Crystal  Space group  Case  Theory  Remark  Theoretical band gap [eV]
tetragonal Nd2NiO4  I4/mmm  -  LAK  doubtful: the run may have ended in a false, metastable or unconverged electronic or spin state  0.0
monoclinic ordered Si2.5Ge0.5N4  Pm  +1.5% uniaxial strain parallel to [100]  DFT-PBEsol  -  3.9